Calculated properties

[DD-PBE0 on HSE06 geometries] monoclinic ZrO2, strontium dopant on a zirconium site, charge -1, spin 1/2, about C1 symmetry, nucleus: Zr with 7 O at 2.03 to 2.44 Å, 2.04 Å from the atom with the most spin (remark: this charge is never the stable one): quadrupole interaction constant eQV_zz/h for zirconium-91 = 28.7 MHz, net unpaired spin inside the atomic Voronoi polyhedron = -0.017 electrons